First-principles data

Formula; Symmetry; Case; Theory; Result
AlGa4InN6(010) surface; No. 8; 14.7 Å thick layer; r2SCAN+D3(BJ)-ATM; electron affinity (EA) 4.09 eV
Si2Zr(110) surface; No. 63; 14.3 Å thick layer; DFT-PBE; DOS within ~0.2 eV of EF 0.342 states/eV per atom
Cd2SeTe; R3m; neutral Te-on-Se antisite, 28-atom cell, from the pure elements; PET-OMat-S+D3(BJ) (machine-learned potential); E_f 0.34 eV
Al2InP3(11-20) surface; No. 156; 5.9 Å thick layer; DFT-PBEsol; specific surface energy 0.89 J/m²